Calculated properties

## Cu3GeO4 (I-42m, tetragonal)
TM results
density of states N(E) averaged over approximately E_F ± 0.2 eV: 0.601 states/eV per atom
spin polarisation near the Fermi level: -86.85 %
maximum local spin moment: 0.306 μB

## BiIn2Se (P4/mmm, tetragonal)
r2SCAN meta-GGA results
density of states N(E) averaged over approximately E_F ± 0.2 eV: 0.350 states/eV per atom
average v_F: 9.565 10⁵ m/s